Simulation summary

Formula, Space group, Method, Shear modulus [GPa], Modulus of elasticity in tension [GPa]
Cu2GaInO4, P-3m1, r2SCAN+rVV10, 47, 127
SrHgB2O5, P-1, r²SCAN, 23, 60
CuSi2Y, Cmcm, r2SCAN+rVV10, 72, 178
BaHo2O5Pt, Pnma, r²SCAN, 57.6, 149
Cr3Ta4V5, P-6m2, r²SCAN, 85, 226
Ga5O18Pd17Th10, I4/mmm, r²SCAN, 59, 160
Mg2HgTe3, P3m1, r2SCAN+rVV10, 13, 35
Pd2Cu3, P4/m, r²SCAN, 52, 142
HgZn2Se3, Imm2, r²SCAN, 23, 62
B2BeFeNi2, Fmm2, r²SCAN, 78, 210
Li3Ti5Co3Ni2Ge5, C2, r2SCAN+rVV10, 99, 246
Os2B, P63/mmc, PBEsol, 218, 550
O9SrV3, C2221, r²SCAN, 11, 30